DFT results

regular Ga-O bond near the interface of amorphous SiO2 on β-Ga2O3(-201), 0.0 Å into the β-Ga2O3 from interface 1, total charge 0, reaction: Ga-O + H2 → Ga-H + H-O
functional: DFT (r2SCAN)
remark: one path at one site in one model; the bonds that change differ from those named; only H's modes are counted, with one too many at the saddle; not checked against measurements
ZPE correction to the forward barrier (H): -0.003 eV
ΔZPE of the forward barrier for D: -0.002 eV
ZPE(transition state) − ZPE(final state) for hydrogen: -0.082 eV
zero-point contribution to the barrier of the back reaction with deuterium: -0.058 eV
ΔZPE of reaction for H: 0.079 eV
difference in zero-point energy between products and reactants, with deuterium: 0.056 eV

bare (110) face of tungsten, (cyclopentadienyl)tris(dimethylamido)hafnium adsorbed on a full inhibitor layer of acetylacetone (enol) (bound by Hacac → C5H7O2* + ½ H2; 2.7 per nm²), less one molecule per cell,, 1.48 nm² cell
functional: transition-state theory on rev-vdW-DF2//r2SCAN+rVV10
remark: not checked against measurements; with estimated vibrations
Arrhenius activation energy for molecular desorption (250 °C): 1.92 eV
log10 of the rate coefficient for molecular desorption in s⁻¹ at 150 °C: 1.1
log10 of the rate coefficient for molecular desorption in s⁻¹ at 250 °C: 5.5
log10 of the rate coefficient for molecular desorption in s⁻¹ at 350 °C: 8.4